alpha-GaN, indium-manganese pair (In_Ga–Mn_Ga), charge +2, spin 1, about C1 symmetry, nucleus: Ga with 4 N at 1.92 to 2.05 Å, 3.21 Å from the atom with the most spin by r2SCAN on HSE06 geometries → ⁶⁹Ga nuclear quadrupole coupling eQV_zz/h 30.4 MHz, spin-up minus spin-down electron count in the atom's Voronoi cell 0.009 electrons
β-Ga2O3 (C2/m), Tc on Ga's site, charge +3, spin 1/2, on the Ga site with 4 O at a mean 1.84 Å, about Cs symmetry, nucleus: Ga with 4 O at 1.81 to 1.97 Å, 3.16 Å from the atom with the most spin, mean of 2 alike by r2SCAN on HSE06 geometries → ⁶⁹Ga nuclear quadrupole coupling eQV_zz/h 52.7 MHz, spin-up minus spin-down electron count in the atom's Voronoi cell 0.007 electrons